{"compound": "Ir(111) surface with adsorbed Ir(CH3NC(CH3)NCH2)", "method": "rev-vdW-DF2", "net Bader charge on the adsorbate [e]": -0.16, "work function change on adsorption (one adsorbate per 1.03 nm²) [eV]": -1.87, "highest harmonic wavenumber of the adsorbate [cm-1]": 3078}
{"compound": "clean wurtzite ZnO(10-10) surface", "system": "ligand transfer O* + SO2Cl2 → O-SO2Cl* + Cl*, which hands Cl to a top Zn atom (originally bonded to 3 O), 1.34 nm² cell", "method": "r2SCAN+rVV10", "Bader charge of the reacting Zn atom at the transition state [e]": 1.27, "Bader charge of the reacting O atom at the transition state [e]": -1.19, "Bader charge of the reacting S atom at the transition state [e]": 2.87, "Bader charge of the reacting Cl atom at the transition state [e]": -0.22}
{"compound": "a-In–Ga–Zn–O with cation ratio In:Ga:Zn = 3:1:1", "system": "O atom (bonded to 4 In at 2.18 to 2.30 Å), defect-free, quenched sample 2", "method": "HSE06 on r2SCAN geometries", "remark": "such values missed their lab check; a learned potential made the glass", "quadrupole coupling C_Q of ¹⁷O [MHz]": 2.42}
{"compound": "clean TiN (100) facet", "system": "MoOCl4 adsorbed on a full inhibitor layer of bis(dimethylamino)dimethylsilane (bound by SiMe2(NMe2)2 → SiC4H12N* + C2H6N*; 1.1 per nm²), 1.78 nm² cell, gas at 10 Pa", "method": "transition-state theory on r2SCAN+rVV10", "remark": "not checked against measurements; with estimated vibrations", "log10 of the equilibrium fractional coverage by the intact molecule, ignoring reactions (400 °C)": 0.0}
{"compound": "bare molybdenum(110)", "system": "reaction [C5H7O2]* + MoO2Br2 → Br* + [C5H7O2]MoO2Br* at a full inhibitor layer of acetylacetone (enol) (bound by Hacac → C5H7O2* + ½ H2; 3.3 per nm²), 1.54 nm² cell, gas at 10 Pa", "method": "transition-state theory on r2SCAN+rVV10", "remark": "not checked against measurements; from a constrained structure, not a true saddle; the adsorbed precursor is ionized, so this holds only at about one per cell; the true top may be higher; with estimated vibrations", "log10 of the prefactor of the reaction from the adsorbed state in s⁻¹ (400 °C)": 12.0, "log10 of the rate constant of the reaction from the adsorbed state in s⁻¹ (400 °C)": 2.0}
{"compound": "methyl-terminated amorphous SiO2 with residual OH (2.8 Si-CH3 and 1.4 OH per nm²), a model of SiOCH", "system": "reaction PhSH → SPh* + H* (by S-H scission, opening one of the surface's Si-O bonds; PhSH = benzenethiol), 1.45 nm² cell, gas at 10 Pa", "method": "transition-state theory on rev-vdW-DF2//r2SCAN+rVV10", "remark": "this method missed its lab check on sticking probabilities; one patch of a glass that a learned potential made; the saddle may be that of another motion; the slab may have a lower form; with estimated vibrations", "log10 of the rate constant of the reaction from the adsorbed state in s⁻¹ (250 °C)": -8.9}
{"compound": "interstitial hydrogen in amorphous indium gallium zinc oxide (In:Ga:Zn = 1:4:1)", "system": "charge +1, as a hydroxyl whose O is bonded to Zn at 1.90 Å, Zn at 1.95 Å, Ga at 2.26 Å, with the next O 1.58 Å from H", "method": "DFT (r2SCAN)", "remark": "a learned potential made the glass; this method's wavenumbers just missed their lab check", "harmonic O-H stretch wavenumber [cm-1]": 2920, "O-H bond length [Å]": 1.005, "Bader charge of H [e]": 0.63}
{"compound": "the reaction TiF4* → TiF3* + F* on Si-terminated C54-TiSi2(111) precovered with 17.6 Ti per nm²", "system": "1.36 nm² cell", "method": "RPBE//rev-vdW-DF2", "remark": "the saddle has no imaginary mode on a rigid slab; it binds differently on the clean surface", "energy of the transition state less that on the clean surface, both relative to the gas [eV]": -3.94}